calcite-type iron(III) borate was studied in PBEsol+DMFT at 600 K with no U on the anions, paramagnetic, at long wavelengths, where its long-wavelength index of refraction from dynamical mean-field theory equals 1.83. Experiment gives FeBO3 (R-3c) a refractive index of 2.1 (calcite type, single crystal, at 525 nm).